Calculated properties

Formula  Symmetry  Theory  Remark  Theoretical band gap [eV]
Zr3SnO8  I-42m  DFT-HSE06  -  5.50
CuGaGe13Si17  Pm  DFT-r2SCAN  -  0.00
TaRh2  C2/m  DFT-r2SCAN  -  0.00
Sr6As3P  P21/c  r2SCAN+rVV10  -  1.20
Li₂BiNpSe₄  P2/m  DFT-HSE06  -  1.42
HfZrAg₃  P4/nmm  DFT-r2SCAN  -  0.00
Ba₃V₂O₇  I4/mmm  GW (G0W0@r2SCAN)  -  1.35
CuCoPtS₄  Imma  GW (G0W0@r2SCAN)  -  0.97
NiCo₂FeSe₆  R3  DFT-HSE06  -  0.00
RbScGeS4  P21/m  DFT-HSE06  -  2.70
ScIrGa₂  Cmcm  DFT-r2SCAN  -  0.00
Ca₂IrO₄  P-62m  DFT-r2SCAN  -  0.00
Tl₃HgZn₂F₉  P-3m1  DFT-HSE06  -  4.40
MgSnTeO₆  P-31c  DFT-r2SCAN  -  2.96
TiNbAl6  P4/mmm  DFT-r2SCAN  -  0.00
BaSn₄Te₅  Immm  DFT-HSE06  -  0.77
TaMo₇  Cmmm  DFT-r2SCAN  -  0.00
C₄H₆FN₃Zn  I-42d  DFT-HSE06  -  6.30
xenotime-type HoAsO₄  -  GW (G0W0@r2SCAN)  4f levels left out  7.18
LiEuGdS₃  C2/m  DFT-r2SCAN  -  0.00
NaGaThCl₆  P4₂nm  r2SCAN+rVV10  -  3.69
Hg₂ReO₅(OH)  Cm  DFT-HSE06  -  3.83
SrLaFeSnO₆  Pc  DFT-HSE06  -  3.80
NdGdS3  Cmcm  DFT-HSE06  4f levels left out  1.35